Computed values

A substitutional chromium atom in germanium-I was studied in r2SCAN with HSE06 band edges (remark: a further charge may be stable; this method missed its lab check), where its highest stable charge equals 0.00 e and its lowest stable charge equals -1 e.
Ga2MgSc2 (P4/mbm) (r2SCAN-relaxed structure) was studied in r2SCAN with spin–orbit coupling + Boltzmann transport with a constant mean free path (remark: the same calculation in r2SCAN missed its lab check), where its ordinary weak-field Hall coefficient at 295 K (negative if electron-like) (field along a) equals 2.85 ×10⁻¹⁰ m³/C, its ordinary weak-field Hall coefficient at 295 K (negative if electron-like) (field along c) equals -5.48 ×10⁻¹⁰ m³/C and its ordinary weak-field Hall coefficient at 295 K (negative if electron-like) (averaged over directions) equals 0.075 ×10⁻¹⁰ m³/C.
Within LAK + Boltzmann transport with a constant mean free path, B2Mo2Os (Pnnm) (at the r2SCAN equilibrium geometry, lattice constants ordered c < a < b) (remark: not checked against measurements) is found to have a transverse orbital magnetoresistance Δρ/ρ (averaged over three axes, with field times mean free path at 100 T nm) of 3.9 %, a transverse orbital magnetoresistance Δρ/ρ (averaged over three axes, with field times mean free path at 1000 T nm) of 71 %, a longitudinal orbital magnetoresistance Δρ/ρ (averaged over three axes, with field times mean free path at 100 T nm) of 2.3 % and a longitudinal orbital magnetoresistance Δρ/ρ (averaged over three axes, with field times mean free path at 1000 T nm) of 30 %.
gaseous InF3(SMe2) (name: (dimethyl sulfide)trifluoroindium) was studied in ωB97X-D3(BJ), where its shortest In-F distance (center to ligand) equals 1.952 Å, its longest In-F distance (center to ligand) equals 1.967 Å, its In-S distance equals 2.550 Å, its smallest F-In-F angle equals 114 degrees, its largest F-In-F angle equals 121 degrees and its smallest F-In-S angle equals 93 degrees.
A gallium–hydrogen defect pair (Ga_Si–H_i) in quartz (silicon dioxide) (P3221) (charge -1, spin 1/2, about C1 symmetry, nucleus: Ga with 3 O at 1.82 to 1.93 Å, part of the defect and with the most spin) was studied in HSE06 (remark: this charge is never the stable one), where its quadrupole coupling eQVzz/h of ⁶⁹Ga equals 20.1 MHz, its field-gradient asymmetry η equals 0.51, its net spin on the atom (in its Voronoi cell) equals 0.557 electrons, its net s spin on the atom (in its PAW sphere) equals 0.224 electrons, its net p spin on the atom (in its PAW sphere) equals 0.147 electrons and its net d spin on the atom (in its PAW sphere) equals 0.003 electrons.
Within r2SCAN molecular dynamics, a recoiling N atom in Si3N4 (silicon nitride) (prototype: β-Si3N4, PKA site: on 3-fold axis, CN = 3 (Si), cell: 182 atoms, T = 0 K, PKA direction: [-0.17 -0.01 0.19 -1], angle to PKA→bonded neighbor vector: 70°, impact parameter b = 1.2 Å for N 3.8 Å ahead, E_PKA = 15.7 eV, one trajectory) is found to have a potential energy over the perfect crystal's (at 2.29 fs) of 1.02 eV, a potential energy over the perfect crystal's (at 3.83 fs) of 2.35 eV, a potential energy over the perfect crystal's (at 5.4 fs) of 3.87 eV, a potential energy over the perfect crystal's (at 7.89 fs) of 6.45 eV, a potential energy over the perfect crystal's (at 11.66 fs) of 10.10 eV and a potential energy over the perfect crystal's (at 18.05 fs) of 12.20 eV.
Rh-Si divacancy in RhSi (rhodium silicide) (Pnma) was studied in r2SCAN (remark: this method missed its lab check on diffusion in compounds; a lower path may exist), where its migration barrier (along a) equals 1.58 eV, its activation energy of diffusion, formation plus migration (along a, stoichiometric crystal at 300 °C) equals 4.99 eV, its migration barrier (along b) equals 1.55 eV, its activation energy of diffusion, formation plus migration (along b, stoichiometric crystal at 300 °C) equals 4.96 eV, its migration barrier counted from the lowest metastable state on its path (along b) equals 1.30 eV and its migration barrier (along c) equals 2.14 eV.
Within HSE06, interstitial nickel in m-hafnia (charge +3, spin 1/2, about C1 symmetry, nucleus: O with 1 Ni at 1.83 Å and 3 Hf at 2.18 to 2.22 Å, 1.83 Å from the atom with the most spin, the lower in isotropic coupling's size of 2 such) is found to have an isotropic ¹⁷O hyperfine coupling a of -4.15 MHz, an axial ¹⁷O hyperfine coupling b (A∥ = a + 2b) of 4.56 MHz, a quadrupole coupling eQVzz/h of ¹⁷O of -6.22 MHz, a field-gradient asymmetry η of 0.30, a net spin on the atom (in its Voronoi cell) of -0.022 electrons and a net p spin on the atom (in its PAW sphere) of -0.020 electrons.
gaseous W(NH2)2⁻ (quartet, anion of: diamidotungsten) was studied in ωB97X-D3(BJ), where its Hirshfeld charge on the W atom equals -0.34 e, its Hirshfeld charge on each amido ligand equals -0.33 e, its Hirshfeld spin population on the W atom equals 2.90 and its Hirshfeld spin population on each amido ligand equals 0.05.
a peroxide O-O dimer (self-trapped holes, defect charge +2) in amorphous Ga-Zn-O (1:1 Ga:Zn) (in a few-Å radius around a VBM O site, initial first shell: 3 Zn at 1.90, 1.91, 1.93 Å, εF at the CBM, w.r.t. the pristine host film) was studied in DD-PBE0 (remark: a learned potential made the glass; not checked against measurements, and a related check on crystals missed; one site in one model), where its formation energy (charge +2) equals 5.52 eV.
the gas-phase ion-pair formation e⁻ + IrMeF3 → IrMeF2⁺ + F⁻ + e⁻ was studied in r2SCAN-D4//ωB97X-D3(BJ) (remark: not checked against measurements; a ground state's spin is unsure), where its thermochemical threshold energy at 0 K equals 9.50 eV.
A bromine substitutional on nitrogen in hexagonal gallium(III) nitride (q = +2, defect density 1×10²⁰ cm⁻³, without phonon-carrier scattering, orientational average) was studied in r2SCAN + T-matrix and Boltzmann transport (remark: this method missed its lab check on dopants that give free carriers; the defect's scattering is probably a little low), where its reduction of the lattice thermal conductivity at 300 K equals 59 % and its added thermal resistivity at 300 K equals 6.0 m K/kW.
An O atom (bonded to 1 In and 2 Ga; 3.30 Å from the defect) at an O vacancy holding one H (charge -1; as H on metal; the missing O was bonded to 1 In and 2 Ga; nearest metals Ga at 1.6 Å, Ga at 2.2 Å, In at 2.5 Å, Ga at 2.7 Å and Ga at 3.5 Å) in a-In–Ga–Zn–O with cation ratio In:Ga:Zn = 2:3:1 was studied in r2SCAN (remark: not checked against measurements; a learned potential made the glass; it may ionize in a larger cell; metals trap two of the electrons, and in HSE06 such forms are almost never as stable as charge +1; without the cell's charged background, about 0.2 eV higher per unit of positive charge; with the core hole its sign may differ), where its initial-state O 1s binding-energy shift (relative to its element's mean in the defect-free film) equals -0.24 eV and its initial-state O 1s binding-energy shift (relative to the same atom without the defect) equals -0.31 eV.
Within PBEsol, rutile-phase TiO2 containing 1 Mg in place of Ti and 1 vacant O site per 8 formula units (most energetically favorable configuration examined, (001) film with 0% biaxial misfit strain, symmetry Cm, ideal rutile parent-cell axes a ≤ b) (remark: not checked against measurements) is found to have a lattice constant a of 4.610 Å, a lattice constant b of 4.610 Å, a lattice constant c of 2.974 Å, a volume per formula unit of 31.59 Å³ and a largest deviation of a cell angle from 90° of 1.6 degrees.
Within r2SCAN+rVV10, an O atom (bonded to C and Ti) of intact adsorbed Ti(OiPr)4 on clean α-Al2O3(0001) (surface coverage 0.73 nm⁻²) is found to have a bond length O-C of 1.42 Å, a bond length O-Ti of 1.81 Å and a height above the adsorbate-free surface's top heavy atom of 3.5 Å.
gaseous Zr(MeCp)Me (name: methyl(methylcyclopentadienyl)zirconium) was studied in binary-encounter-Bethe (BEB) theory on Hartree-Fock orbitals with an ωB97M-V threshold (remark: not checked against measurements; Hartree-Fock's electronic state may differ from DFT's), where its total electron-impact ionization cross section at 8 eV equals 0.797 Å², its total electron-impact ionization cross section at 10 eV equals 1.93 Å², its total electron-impact ionization cross section at 12 eV equals 3.55 Å², its total electron-impact ionization cross section at 15 eV equals 5.92 Å², its total electron-impact ionization cross section at 20 eV equals 10.5 Å² and its total electron-impact ionization cross section at 30 eV equals 16.8 Å².
Within transition-state theory on optB88-vdW//r2SCAN+rVV10, the reaction [C2H5O]* + MoCl5 → Cl* + [C2H5O]MoCl4 at a full inhibitor layer of ethanol (bound by EtOH → C2H5O* + ½ H2; 6.7 per nm²) on pristine TiN(100) (1.78 nm² surface unit cell, gas-phase pressure of 10 Pa) (remark: not checked against measurements; each molecule is taken to wait as the bound ion; from a constrained structure, not a true saddle; the adsorbed precursor is ionized, so this holds only at about one per cell; with estimated vibrations) is found to have a Arrhenius activation energy of the reaction from the adsorbed state (400 °C) of 2.10 eV and a log10 of the rate constant of the reaction from the adsorbed state in s⁻¹ (400 °C) of -4.9.
Within CCSD(T)//ωB97X-D3(BJ), Br-atom loss on electron ionization of gaseous IrOBr (products: IrO⁺ + Br + 2 e⁻) (remark: not checked against measurements; some of this molecule's thresholds have a large triples correction; spin-contaminated) is found to have a thermochemical threshold energy at 0 K of 12.97 eV.
A Ga atom (with a share of the trapped electrons; neighbours O at 1.87, 1.90 and 1.92 Å; nearest metal Zn at 2.51 Å; 1.81 Å from the defect) at an O vacancy (charge 0; the missing O was bonded to 1 In, 1 Ga and 1 Zn; nearest metals Zn at 1.6 Å, Ga at 1.8 Å, In at 2.5 Å, Zn at 2.6 Å and In at 3.1 Å) in amorphous InGaZnO4 of low density (5.24 g/cm³) was studied in HSE06 on r2SCAN geometries (remark: such values missed their lab check; a learned potential made the glass), where its quadrupole coupling C_Q of ⁷¹Ga equals -14.3 MHz and its field-gradient asymmetry η equals 0.59.
the reaction MoCp(CO)2(NO)* → MoCp(CO)(NO)* + CO* on Mo(110) was studied in harmonic transition-state theory on RPBE//rev-vdW-DF2 (remark: it probably has a faster way to split), where its log10 of the forward rate constant in s⁻¹ (200 °C) equals 7.0, its log10 of the forward rate constant in s⁻¹ (300 °C) equals 8.1, its log10 of the forward rate constant in s⁻¹ (400 °C) equals 8.9, its log10 of the backward rate constant in s⁻¹ (300 °C, per site at unit coverages) equals 5.1 and its log10 of the reaction probability per collision from the gas (300 °C) equals 0.0.
a freestanding anatase-phase (I41/amd) TiO2 nanosheet with (100) faces and 8 cation layers (double-sided adsorption, 4 HF per side per (2×1) cell of 72 Å²) was studied in one-shot HSE06 on r2SCAN+rVV10 orbitals and geometries (remark: not checked against measurements; sensitive to the arrangement of H), where its change in ionisation energy from the bare film (from the bulk band edge, mean of both faces) equals 0.63 eV.
Within HSE06, a Si dangling bond (backed by three N) near the interface of Si3N4 on the polar faces of GaN (1.0 Å into the amorphous Si3N4 from interface 2, the N face, (000-1), of GaN against Si3N4) (remark: one site in one model; this method missed its lab check) is found to have an effective correlation energy U (charge 0) of 0.17 eV.
Within LAK, ZrSi2 (Cmcm) (r2SCAN structure, axes c < a < b) is found to have a product ρλ of resistivity and mean free path (constant mean free path, along a) of 22.1 ×10⁻¹⁶ Ω m², a product ρλ of resistivity and mean free path (constant mean free path, along b) of 42.4 ×10⁻¹⁶ Ω m², a product ρλ of resistivity and mean free path (constant mean free path, along c) of 18.2 ×10⁻¹⁶ Ω m² and a product ρλ of resistivity and mean free path (constant mean free path, from the conductivity's mean over directions) of 24.2 ×10⁻¹⁶ Ω m².
Interstitial arsenic in ordered Sc0.125Al0.875N (Cm) (chemically ordered alloy) was studied in DD-RSH-CAM (remark: a lower state may be missing; this method missed its lab check on levels), where its zero phonon line (electron capture at charge +1) equals 3.28 eV, its relaxation energy (electron capture at charge +1) equals 0.74 eV, its mean phonon energy (electron capture at charge +1) equals 85 meV, its lower bound on the Huang Rhys factor (electron capture at charge +1) equals 8.7, its classical barrier to nonradiative capture (electron capture at charge +1) equals 2.17 eV and its emission peak if radiative (electron capture at charge +1) equals 2.54 eV.
A germanium substitutional on phosphorus in cubic aluminium phosphide was studied in r2SCAN with HSE06 band edges (remark: this method missed its lab check on levels), where its zero phonon line (electron capture at charge 0) equals 1.31 eV, its relaxation energy (electron capture at charge 0) equals 0.32 eV, its mean phonon energy (electron capture at charge 0) equals 44 meV, its lower bound on the Huang Rhys factor (electron capture at charge 0) equals 7.2, its classical barrier to nonradiative capture (electron capture at charge 0) equals 0.78 eV and its emission width at 300 K (electron capture at charge 0) equals 0.33 eV.
The reaction [C3H7O]* + Ru(EtCp)2 → EtCp* + [C3H7O]Ru(EtCp) (Ru(EtCp)2 = bis(ethylcyclopentadienyl)ruthenium) at a full inhibitor layer of isopropanol (bound by iPrOH → C3H7O* + ½ H2; 3.8 per nm²) on pristine Ru(0001) (1.57 nm² surface unit cell, gas-phase pressure of 10 Pa) was studied in transition-state theory on optB88-vdW//r2SCAN+rVV10 (remark: not checked against measurements; from a constrained structure, not a true saddle; the products lie above the transition state; the top may be a constrained point on the way into the layer; with estimated vibrations), where its log10 of the rate constant of the reaction from the adsorbed state in s⁻¹ (250 °C) equals -6.5.
A technetium substitutional on gallium in CuAu-I ordered In0.5Ga0.5As (P-4m2) (total magnetic moment 1 μB for q = +1 and 0 μB for q = 0) was studied in HISS (remark: such values missed their lab check), where its emission width at 0 K (electron capture at charge +1) equals 0.10 eV and its emission width at 0 K (hole capture at charge 0) equals 0.10 eV.
Within rev-vdW-DF2, breakdown of CCN already adsorbed on iridium (211) into CN* and adsorbed C (remark: not checked against measurements) is found to have a reaction energy (each species adsorbed separately) of -0.61 eV.
Within ωB97M-V/SMD//B3LYP-D4, the aqueous cleavage of the Si-N bond of Si(NHSiH3)F2-NHSiH3 (a cluster model of silicon nitride) by water (3 further explicit waters, in pure water, associative path) (remark: this method missed its lab check; ωB97M-V's Si-N barriers are far below those from measured etch rates) is found to have a Gibbs energy barrier at 25 °C (largest rise from the reactants or any minimum reached first) of 33.3 kJ/mol and a log10 of the Eyring rate per bond in s⁻¹ (25 °C, in pure water) of 7.0.
CInTi2 MAX phase was studied in RPBE + Boltzmann transport (remark: the same calculation in r2SCAN missed its lab check), where its phonon-limited resistivity at 295 K (along a) equals 9.24 μΩ cm, its phonon-limited resistivity at 295 K (along c) equals 45.7 μΩ cm and its phonon-limited resistivity at 295 K (averaged over directions) equals 12.6 μΩ cm.
Within ωB97M-V without VV10//ωB97X-D3(BJ), gaseous GaH2(SMe) (name: dihydrido(methanethiolato)gallium) (remark: not checked against measurements) is found to have a mean static electronic polarizability of 9.92 Å³.
Within transition-state theory on r2SCAN+rVV10, the reaction HfCl4 → HfCl3* + Cl* at a full inhibitor layer of aniline (bound by aniline + OH* → C6H6N* + H2O; 3.6 per nm²) on OH-covered wurtzite CoO(0001) (5.7 bridging OH/nm²) as a model for the native oxide on Co (1.40 nm² surface unit cell, gas-phase pressure of 10 Pa) (remark: not checked against measurements; from a constrained structure, not a true saddle; the constraint may raise the top; with estimated vibrations) is found to have a Arrhenius activation energy of the reaction from the adsorbed state (250 °C) of 0.41 eV, a log10 of the prefactor of the reaction from the adsorbed state in s⁻¹ (250 °C) of 13.1, a log10 of the rate constant of the reaction from the adsorbed state in s⁻¹ (250 °C) of 9.2 and a log10 of the reaction probability per collision (250 °C) of 0.0.